Computed values

According to DFT-PBEsol, Fe9PtPd2 (P-3m1, no. 164) has a net magnetic moment of 2.0 μB/atom.
According to DFT (LDA), F substituting for O in Ca4OCl6 (P63mc) (1 in 4) (remark: doubtful: it includes the strain energy of another functional's geometry) has a substitution energy of 2.0 eV.
According to HLE17, Zn4STeSe2 (Pm, no. 6) has a mean electron effective mass of 0.18 m_e.
According to DFT-PBEsol, the point defect W_Ta in TaVO5 (P4/n, no. 85) (1 out of 4) (remark: doubtful) has a net spin moment of the cell of 0.091 μB and a largest spin moment on one atom of 0.012 μB.